compound; symmetry; case; method; remark; result
FeSnMgF6; No. 5; neutral oxygen interstitial, 27-atom host supercell; r²SCAN+rVV10; -; "cell spin magnetic moment 14 μ_B; maximum site-projected spin moment 4.011 μ_B"
Al2RhNb; -; thin (110)-oriented layer, thickness ≈ 8 Å, indices referred to the ordered cell; HSE06; -; computed bandgap energy 0.00 eV
InBa2O3Br; No. 129; (100)-oriented surface, film thickness 8.5 Å; r2SCAN; -; surface energy γ 0.70 J/m2
SnGe4S4Te; R3m; (11-20) surface, 7.8 Å film; r2SCAN; -; conduction band minimum below the vacuum level 3.97 eV
CdCl2; R-3m; sheet, 2 layers; r²SCAN+D3(BJ); -; conduction band minimum below the vacuum level 3.89 eV
Ba2LaRuO6; R-3; Lu substituting for Ba, 1 in 6; HSE06; not the ground state; "computed E_LUMO − E_HOMO 0.053 eV; cell spin magnetic moment 8 μ_B; maximum site-projected spin moment 1.817 μ_B"
AuCuLaGe2; No. 119; (100)-oriented surface, film thickness 6.4 Å; HSE06; -; workfunction 3.91 eV
Cr4Mo; No. 87; -; r2SCAN; -; DOS within ~0.2 eV of E_F 0.646 states/eV per atom